Computed values

## Pb₂HfZrO₆ (R3̄)
DFT (LDA) results
remark: doubtful: it includes the strain energy of another functional's geometry
alloy formation enthalpy from the R3̄c parent compounds PbZrO₃ and PbHfO₃: -0.004 meV/atom